DFT results

PBE0-D3(BJ) on r2SCAN+rVV10 geometries run on amorphous H12Si108 (a-Si:H, 10 at.% H), reaction Si-Si + H2O → Si-OH + H-Si of one molecule with one Si-Si bond, mean over 3 typical bonds (remark: barely checked against measurements; a learned potential made the glass; some cells of the glass have a lower form; probably about 0.2 eV too low, to judge by coupled cluster on molecules; many such bonds gave no path; at some sites a higher saddle may lie on the way) finished: TS energy (relative to the isolated molecule and bare glass) = 2.23 eV
r2SCAN+rVV10 run on Si(100)-(2×1) with the dangling bond of every dimer atom saturated by one H, surface Si atom (bonded to 3 Si, and to In of the adsorbate; 1.2 Å below the adsorbate-free surface's top heavy atom; one of 2 alike) beside reacted InMe3 (split into CH3In (on Si) and 2 × CH3 (on Si)), coverage 0.85 per nm² (remark: other products may be lower) finished: smallest bonded Si–Si distance = 2.34 angstrom, longest Si-Si bond distance = 2.38 angstrom, substrate–adsorbate bond distance d(Si–In) = 2.56 angstrom
r2SCAN+rVV10 run on wurtzite ZnO containing 8.33 at.% magnesium relative to total cations, stress-free, one quasi-random Zn44Mg4O48 cell finished: mean basal-plane Born effective charge of Zn (⊥ c) = 2.07 e, average Born effective charge of Zn along the c axis = 2.12 e, mean basal-plane Born effective charge of Mg (⊥ c) = 1.91 e, average Born effective charge of Mg along the c axis = 1.99 e, mean basal-plane Born effective charge of O (⊥ c) = -2.05 e, average Born effective charge of O along the c axis = -2.11 e
RPBE//r2SCAN+rVV10 run on pristine bixbyite Y2O3(111) surface, reaction Y* + HfCl4(g) → [1 Hf in Y's place, with 1 Cl adsorbed]* + YCl3(g) at a top Y atom (originally bonded to 5 O), 1.94 nm² cell (remark: not checked against measurements) finished: ΔE_conv = -1.60 eV